DFT results

Ru4ZnGa5 (P4/mmm, No. 123) / DFT-PBEsol (remark: without LO-TO splitting) / highest optical phonon frequency at Γ 239 1/cm
ScMn2B6 (Immm, No. 71) / SevenNet-l3i5 (machine-learned potential) / ΔHf -0.6 eV atom⁻¹
InGaAl8As4P6 (Pm, No. 6), +1.5% biaxial strain parallel to (001) / DFT-HSE06 / calculated Eg^dir 2.147 eV / strain energy Es 5.254 meV/atom / mean biaxial stress (tension positive) 2.695 GPa
Sn2TiPbO6 (P4mm, No. 99) / RS-DDH / calculated Eg 1.6 eV
AuCrS2 (P2/c, No. 13) / DFT-PBEsol (remark: not the ground state; without LO-TO splitting) / highest optical phonon frequency at Γ 397 1/cm
Ca2WSeO8 (P2/c), +0.75% uniaxial strain along [100] / DFT-HSE06 / cell parameter a 5.205 angstrom / b 11.51 angstrom / unit cell dimension c 5.184 angstrom / ρ_calc 5.035 g cm⁻³ / average nearest-neighbor distance ⟨dNN⟩ 1.836 angstrom / shortest O–neighbor distance in the first coordination shell 1.647 angstrom
zinc-blende MgTe, at 1.5 gigapascals / BLYP / hole effective mass (harmonic mean over directions) 0.434 m_e
ordered Sn0.5Ge0.5Pb2 (P-3m1, No. 164), at 3 gigapascals / DFT-HSE06 / calculated Eg 0.0 eV